Calculated properties

1. amorphous InGaZnO_x (In/Ga/Zn molar ratio 2/3/1), In atom (bonded to 6 O; 3.44 Å from the defect) at interstitial H (charge +1; as a hydroxyl; nearest metals Ga at 2.4 Å, Ga at 2.5 Å, Ga at 2.9 Å, Ga at 2.9 Å and In at 3.4 Å): r²SCAN (remark: not checked against measurements; a learned potential made the glass; without the cell's charged background, about 0.2 eV higher per unit of positive charge; with the core hole its sign may differ) In 1s BE shift (initial state only) vs. mean In BE of the defect-free film -0.31 eV, change in the atom's initial-state In 1s binding energy on introducing the defect -0.03 eV